DFT results

* SOF2 (Pmn2_1): BSE on r2SCAN S K-edge linear dichroism 1.83 Mb, BSE core-exciton binding energy of the first S K-edge peak 6.5 eV
* (SF3)(BF4) (R3): BSE on r2SCAN S K-edge linear dichroism 2.16 Mb, BSE core-exciton binding energy of the first S K-edge peak 7.9 eV
* Cu2HgGeTeS3 (Cm): BSE on r2SCAN S K-edge linear dichroism 0.44 Mb, BSE core-exciton binding energy of the first S K-edge peak -0.6 eV
* Cu2HgGeSeS3 (Cm): BSE on r2SCAN S K-edge linear dichroism 0.46 Mb, BSE core-exciton binding energy of the first S K-edge peak -0.7 eV
* (SOF3)(BF4) (R3): BSE on r2SCAN S K-edge linear dichroism 1.80 Mb, BSE core-exciton binding energy of the first S K-edge peak 6.8 eV
* ZnBe2S3 (Fdd2): BSE on r2SCAN S K-edge linear dichroism 0.13 Mb, BSE core-exciton binding energy of the first S K-edge peak -1.7 eV